Computed values

CuInZrS3 (Cmcm, #63) by r2SCAN shifted to the HSE06 gap => theoretical onset above band gap 0.19 eV, onset of direct absorption at 10 per μm 2.32 eV, direct absorption at 589 nm 6.9 per μm, efficiency of an ideal solar cell 0.5 μm thick by direct absorption 28.5 %
C36H26S4 (P-1, #2) by HSE06 => theoretical band gap 1.33 eV
CaCdSnO4 (Imma, #74) by r²SCAN => electrons per atom (filled shells, O 2p) 5.2, band centre from the valence band top (filled shells, O 2p) -2.22 eV
Na3Tl3VI8 (R-3m) by r2SCAN+U+rVV10 => field gradient Vzz (Na) 0.198 ×10²¹ V/m², field gradient's asymmetry (Na) 0.45, quadrupole coupling size (Na) 0.499 MHz, highest NQR line (Na) 0.258 MHz, field gradient Vzz (Tl) -6.20 ×10²¹ V/m², field gradient's asymmetry (Tl) 0.73